Computed values

beta-silicon nitride
functional: a calculation of effective masses (r2SCAN on HSE06's structure, without spin-orbit coupling)
mean hole effective mass m_h*: 1.09 m_e
electron density-of-states effective mass: 0.76 m_e
lightest principal electron mass: 0.22 m_e
electron effective mass in the heaviest direction: 1.47 m_e
CB to CB+1 separation ΔE at the CBM k-point: 0.26 eV
DOS effective mass m_d* for holes: 1.75 m_e
lab value: Si3N4 (amorphous): electron mass 0.5 m_e (film, approximate value)

alpha-molybdenum ditelluride
functional: r2SCAN+D4, averaged at 300 K
mean hole effective mass m_h*: 1.33 m_e

lead iodide (PbI2) (space group Pnma, no. 62)
functional: r2SCAN+rVV10
frequency of the lowest-lying optic mode at the zone centre: 12 1/cm
highest Γ-point phonon frequency including LO–TO splitting: 120 1/cm
smallest principal static dielectric constant: 12.50

Tl4CdTe3 (space group I4/mcm, no. 140)
functional: r2SCAN+rVV10
ΔH_f: -0.34 eV per atom

GaSeI (space group P3m1)
functional: r2SCAN+D4
smallest separation ΔE_min to the next band for near-edge hole states: 0.00 eV
m_h* along the lightest direction: 1.01 m_e
highest hole effective mass in any crystal direction: 15.36 m_e
separation ΔE between the top valence band and the next lower band at the hole band edge: 0.00 eV
electron effective mass averaged in the layer plane: 0.15 m_e

SiNCl (space group Pmmn, no. 59)
functional: r2SCAN+D4
total magnetic moment per atom: 0.00 Bohr magnetons per atom

ordered Mg0.5Zn0.5Al (space group Cmcm, no. 63)
functional: DFT (PBEsol)
volume per atom: 17.4 Å³ per atom

Na3(N3)2F (space group Immm, no. 71)
functional: hybrid DFT (HSE06)
calculated direct gap E_g^dir: 5.60 eV
ρ_calc: 2.11 g/cc
decomposition energy ΔE_d (compound minus competing phases): 34 meV/atom

KFeSe2 (space group C2/c)
functional: hybrid DFT (HSE06)
calculated direct gap E_g^dir: 2.24 eV

AgNbMoO6 (space group Cm, no. 8)
functional: hybrid DFT (HSE06)
calculated band-gap energy: 2.32 eV

sodium cerate (Na2CeO3) (space group C2/m, no. 12)
functional: r2SCAN+rVV10
ΔH_f: -2.70 eV per atom

CuAlSi2As4 (space group I-4, no. 82), temperature: 300, carriers: holes, doping: 18
functional: r2SCAN's bands with HSE06's correction to the gap (with spin-orbit coupling)
calculated fundamental gap including spin–orbit effects: 1.37 eV